According to r2SCAN ΔSCF, a Ti atom (bonded to 5 N at 2.04 to 2.15 Å and 1 O at 2.23 Å; bonded to the added O; 2.3 Å into the electrode from the electrode's outer plane that the polarization points towards) at O on N's site (3.5 Å into the electrode from the electrode's outer plane that the polarization points towards) in a stack of orthorhombic Hf0.5Zr0.5O2 between TiN(111) electrodes with 5.6 more O per nm² (remark: atoms' shifts narrowly missed their lab check; one small model of the interface; the oxide has a head-to-head domain wall) has a core-level Ti 2p binding-energy shift (relative to the same atom without the defect) of -0.07 eV.
According to PBEsol ΔSCF on r2SCAN geometries, a pair made of an O interstitial and a Ti dopant on a Ga site in monoclinic Ga2O3 (charge +1, on the Ga site with 6 O at 1.94 to 2.07 Å and the O site with 3 Ga at 1.84 to 1.94 Å, atom: Ti with 7 O at 1.90 to 2.14 Å, part of the defect) (remark: such values missed their lab check, which had only other elements; less sure, as charge may have moved towards the hole) has a core-level Ti 2p binding-energy shift (relative to Ti on Ga's site at charge +1) of -0.10 eV.